Computed values

| crystal | space group | method | net magnetic moment [μB per atom] |
|---|---|---|---|
| Ba(SCN)2 (barium thiocyanate) | C2/c | HSE06 | 0.00 |